Simulation summary

Ti2AlC in P63/mmc, F trapped at a vacancy of Al, F next to 3 Ti by PBEsol on rescaled r2SCAN geometries (remark: not checked against measurements) => binding energy of interstitial F to the vacancy (positive if they attract, without zero-point energy) 1.68 eV, binding energy of interstitial F to the vacancy (positive if they attract, with zero-point energy from r2SCAN) 1.66 eV
HfC in Fm3̄m, V_C–F complex, F next to 6 Hf by r2SCAN+rVV10 on rescaled r2SCAN geometries (remark: not checked against measurements) => binding energy of interstitial F to the vacancy (positive if they attract, without zero-point energy) 5.07 eV, binding energy of interstitial F to the vacancy (positive if they attract, with zero-point energy from r2SCAN) 5.07 eV
ZrSi₂ in Cmcm, V_Zr–F complex, F next to 1 Si, host Si displaced off the lattice sites by RPBE on rescaled r2SCAN geometries (remark: not checked against measurements) => binding energy of interstitial F to the vacancy (positive if they attract, without zero-point energy) 1.37 eV, binding energy of interstitial F to the vacancy (positive if they attract, with zero-point energy from r2SCAN) 1.37 eV
MoN in Pnma, V_N–F complex, F next to 6 Mo and 2 N by PBEsol on rescaled r2SCAN geometries (remark: not checked against measurements) => binding energy of interstitial F to the vacancy (positive if they attract, without zero-point energy) 3.78 eV, binding energy of interstitial F to the vacancy (positive if they attract, with zero-point energy from r2SCAN) 3.82 eV